- gallium phosphide, Au_Ga, charge -1, spin 1/2, about Cs symmetry, nucleus: P with 4 Ga at 2.36 to 2.38 Å, 7.69 Å from the atom with the most spin, mean of 2 alike: HSE06 (remark: the isotropic part lacks core polarization) smallest-magnitude principal value of the ³¹P hyperfine tensor 20.0 MHz, ³¹P principal hyperfine coupling constant (intermediate in magnitude) 20.6 MHz, largest-magnitude eigenvalue of A(³¹P) 47.6 MHz